Calculated properties

[r2SCAN meta-GGA] willemite-II Si3N4(110) slab (I-43d): ionisation energy = 7.4 eV
[r2SCAN meta-GGA] Mg3InN3(001) slab (P2/m): ionisation energy = 4.1 eV
[r²SCAN+rVV10] Cs2Te(111) slab (Fm-3m): ionisation energy = 3.1 eV; vs measured: Cs2Te (Pnma): ionisation energy = 3.5 eV (photoemission threshold, Eg + Ea)
[r2SCAN meta-GGA] Al6WO12(0001) slab (R-3): ionisation energy = 7.1 eV
[r²SCAN+rVV10] Al2BiP(110) slab (I-42d): ionisation energy = 5.1 eV
[r2SCAN meta-GGA] YVO4 (P4/nbm), (100) surface: ionisation energy = 7.6 eV
[r2SCAN meta-GGA] Be4SiC3(116) slab (I-4m2): ionisation energy = 5.1 eV
[r²SCAN+rVV10] HfS2 (P63/mmc), (0001) surface: ionisation energy = 6.9 eV
[r2SCAN meta-GGA] NaMn3AlO8 (P21), (101) surface: ionisation energy = 5.8 eV
[r²SCAN+rVV10] BiGeTe3(0001) slab (R-3): ionisation energy = 5.2 eV
[r²SCAN+rVV10] Tl9BiTe6(001) slab (I4/m): ionisation energy = 4.5 eV
[r2SCAN meta-GGA] Ag2NbSbO6(001) slab (C2): ionisation energy = 5.6 eV